Computed values

HSE06 ΔSCF on r²SCAN geometries predicts that an O atom (neighbours Ga at 1.98 Å (which has 4 O), Zn at 2.01 Å (4 O), In at 2.09 Å (5 O), Zn at 2.22 Å (5 O); 2.31 Å from the defect) at an O vacancy holding one H (charge -1; as H on metal; the missing O was bonded to 2 In and 1 Ga; nearest metals In at 1.4 Å, In at 2.1 Å, Ga at 2.7 Å, Ga at 3.2 Å and Zn at 3.2 Å) in low-density amorphous structure of InGaZnO$_4$ at 5.53 grams per cubic centimetre (remark: not checked against measurements; a learned potential made the glass; it may ionize in a larger cell; metals trap two of the electrons, and in HSE06 such forms are almost never as stable as charge +1; without the cell's charged background, about 0.2 eV higher per unit of positive charge) has an oxygen 1s core-level binding energy minus its mean value in the film without defects of -0.58 eV.